Calculated properties

When Mo1 P1 (I41md, #109) is calculated with r2SCAN, the absorption of a small sphere in water (400 to 700 nm) is 10 μm²/μm³ and the absorption of a small sphere in water (700 to 1350 nm) is 6.8 μm²/μm³.
When Ag1 Au2 Cu1 Mg2 Zr2 (P-4m2, #115) is calculated with r2SCAN, the absorption of a small sphere in water (400 to 700 nm) is 22 μm²/μm³ and the absorption of a small sphere in water (700 to 1350 nm) is 6.4 μm²/μm³.
When Pt4 Sc1 (Imma, #74) is calculated with r2SCAN, the absorption of a small sphere in water (400 to 700 nm) is 12 μm²/μm³ and the absorption of a small sphere in water (700 to 1350 nm) is 3.8 μm²/μm³.
When Al1 Mn1 (P4/nmm, #129) is calculated with r2SCAN, the absorption of a small sphere in water (400 to 700 nm) is 15 μm²/μm³ and the absorption of a small sphere in water (700 to 1350 nm) is 4.1 μm²/μm³.